Calculated properties

- monoclinic ordered Ba$_{0.2}$Ca$_{0.8}$Te (#12): DFT-PBEsol (remark: doubtful) electron effective mass m* 0.35 m0